First-principles data

We ran PBEsol on orthorhombic La2AlSi (space group Amm2) and found that its mean atomic volume is 26 Å³ per atom.

When monoclinic YSc2In3Se6 (space group C2/m) is calculated with WC (remark: doubtful: the gap is so narrow that the bands may be inverted), the conduction-band effective mass is 0.74 m0.